{"compound": "surface-fluorinated monoclinic HfO2(-111) (F coverage: 18.3 atoms/nm²)", "system": "reaction Hf* + F* + CH3OH(g) → Hf(OCH3)* + HF(g) at a top Hf atom (originally bonded to already come out onto the surface, 6.3 Å from its site, and has 6 F), for a reconstructed variant of the surface, lateral cell area 1.31 nm²", "method": "ωB97M-V//r2SCAN+rVV10", "remark": "not checked against measurements; includes a rearrangement of the surface; the surface has many rebuilt forms, and lower ones may exist; the surface is metastable, as it has a lower form", "energy of reaction for ligand uptake [eV]": 0.05}
{"compound": "adsorbate-free wurtzite ZnO(10-10)", "system": "reaction Zn* + CH3COOH(g) → Zn(CH3COO)* + H* (on O) at a top Zn atom (originally bonded to 3 O), 1.34 nm² slab cell", "method": "r2SCAN+rVV10", "remark": "not checked against measurements", "energy of reaction for ligand uptake [eV]": -2.38}
{"compound": "fluorinated α-Al2O3(0001), with 10.2 F per nm²", "system": "reaction Al(CH3)2* + F* + Al(CH3)3(g) → Al(CH3)3* + AlF(CH3)2(g) at a top Al atom (originally bonded to 3 F and 3 O), in a rebuilt form of the surface, 1.37 nm² cell", "method": "RPBE//r2SCAN+rVV10", "remark": "not checked against measurements; a state may be metastable; the starting site has a lower form; the surface has many rebuilt forms, and lower ones may exist", "energy of reaction for ligand uptake [eV]": 0.04}
{"compound": "bare beta-Ga2O3(010)", "system": "reaction GaCl3* + TMEDA(g) → GaCl3(TMEDA)* (TMEDA = tetramethylethylenediamine) at a top Ga atom (originally bonded to 3 O), 1.37 nm² slab cell", "method": "ωB97M-V//r2SCAN+rVV10", "remark": "not checked against measurements; a state may be metastable; the surface is metastable, as it has a lower form", "energy of reaction for ligand uptake [eV]": -1.01}
{"compound": "a-ZrF4", "system": "reaction Zr(CH3)2* + F* + CH4(g) → Zr(CH3)3* + HF(g) at a top Zr atom (originally bonded to 6 F), 1.39 nm² slab cell", "method": "HSE06-D3(BJ)//r2SCAN+rVV10", "remark": "not checked against measurements; one site of one small amorphous model", "energy of reaction for ligand uptake [eV]": 2.82}
{"compound": "HfF4(100)", "system": "reaction Hf(C2H5)3* + F* + C2H6(g) → Hf(C2H5)4* + HF(g) at a top Hf atom (originally bonded to 6 F), 1.52 nm² cell", "method": "HSE06-D3(BJ)//r2SCAN+rVV10", "remark": "not checked against measurements", "energy of reaction for ligand uptake [eV]": 4.16}
{"compound": "five-coordinate site of α-AlF3(01-12)", "system": "reaction Al* + F* + Hacnac(g) → Al(acnac)* + HF(g) (acnac = 4-iminopent-2-en-2-olate) at a top Al atom (originally bonded to 5 F), 1.92 nm² slab cell", "method": "HSE06-D3(BJ)//r2SCAN+rVV10", "remark": "not checked against measurements", "energy of reaction for ligand uptake [eV]": -1.00}
{"compound": "HfF4(100) with one added HfF4 unit", "system": "reaction Hf* + F* + SiCl4(g) → HfCl* + SiFCl3(g) at the added Hf atom (originally bonded to 6 F), 1.52 nm² cell", "method": "RPBE//r2SCAN+rVV10", "remark": "not checked against measurements", "energy of reaction for ligand uptake [eV]": -0.13}
{"compound": "ScF3(100) at its fivefold site", "system": "reaction Sc(CH3)* + F* + CH4(g) → Sc(CH3)2* + HF(g) at a top Sc atom (originally bonded to 5 F), 1.62 nm² cell", "method": "HSE06-D3(BJ)//r2SCAN+rVV10", "remark": "not checked against measurements; a state may be metastable", "energy of reaction for ligand uptake [eV]": 3.15}
{"compound": "NiCl2(10-14) slab", "system": "reaction Ni* + PF3(g) → Ni(PF3)* at a top Ni atom (originally bonded to 5 Cl), 1.44 nm² slab cell", "method": "RPBE//r2SCAN+rVV10", "remark": "not checked against measurements", "energy of reaction for ligand uptake [eV]": -0.14}
{"compound": "MgF2(110)", "system": "reaction Mg* + pyridine(g) → Mg(py)* (py = pyridine) at a top Mg atom (originally bonded to 5 F), 1.58 nm² cell", "method": "RPBE//r2SCAN+rVV10", "remark": "not checked against measurements", "energy of reaction for ligand uptake [eV]": -0.69}
{"compound": "(110) face of rutile SnO2 without adsorbates", "system": "reaction Sn(acnac)* + Hacnac(g) → Sn(acnac)2* + H* (on O) (acnac = 4-iminopent-2-en-2-olate) at a top Sn atom (originally bonded to 5 O), 1.29 nm² slab cell", "method": "RPBE//r2SCAN+rVV10", "remark": "not checked against measurements; a state may be metastable; sensitive to the slab's thickness", "energy of reaction for ligand uptake [eV]": 1.08}
{"compound": "ZnF2(110) slab", "system": "reaction Zn* + F* + H2(g) → ZnH* + HF(g) at a top Zn atom (originally bonded to 5 F), 1.65 nm² slab cell", "method": "rev-vdW-DF2//r2SCAN+rVV10", "remark": "not checked against measurements; a state may be metastable", "energy of reaction for ligand uptake [eV]": 1.16}
{"compound": "bare monoclinic ZrO2(-111)", "system": "reaction Zr(acac)* + Hacac(g) → Zr(acac)2* + H* (on O) at a top Zr atom (originally bonded to 6 O), 1.33 nm² cell", "method": "ωB97M-V//r2SCAN+rVV10", "remark": "not checked against measurements; a state may be metastable; crowded by its periodic images", "energy of reaction for ligand uptake [eV]": -2.33}
{"compound": "pristine monoclinic ZrO2(-111)", "system": "reaction Zr* + Hhfac(g) → Zr(hfac)* + H* (on O) at a top Zr atom (originally bonded to 6 O), 1.33 nm² slab cell", "method": "ωB97M-V//r2SCAN+rVV10", "remark": "not checked against measurements", "energy of reaction for ligand uptake [eV]": -3.20}
{"compound": "MgCl2(10-14) slab", "system": "reaction MgBr* + Cl* + HBr(g) → MgBr2* + HCl(g) at a top Mg atom (originally bonded to 5 Cl), 1.56 nm² slab cell", "method": "ωB97M-V//r2SCAN+rVV10", "remark": "not checked against measurements", "energy of reaction for ligand uptake [eV]": -0.02}